{"formula": "orthorhombic NbVMo2Se6Te2", "sg": "#44", "xc": "rev-vdW-DF2", "ΔEf [eV atom⁻¹]": -0.6}
{"formula": "monoclinic MgSbSe2Br", "sg": "#12", "xc": "WC", "average electron effective mass [m₀]": 0.31}
{"formula": "tetragonal Si4C(101)", "sg": "#141", "case": "10.4 Å film", "xc": "HSE12s", "remark": "doubtful: it includes the strain energy of another functional's geometry", "surface formation energy [J/m²]": 1.3}
{"formula": "trigonal BaZn2Bi2(10-11)", "sg": "#164", "case": "3.6 Å film", "xc": "DFT-HSE06", "calculated direct band gap [eV]": 0.946}